Computed values

AlTi6O3 (P63/mmc), (0001) surface | r2SCAN | surface energy σ 1.87 J/m^2
intermetallic Ni4TlPb4Bi8(0 1 0) surface (P21), spin-unpolarized | r2SCAN | surface energy σ 0.12 J/m^2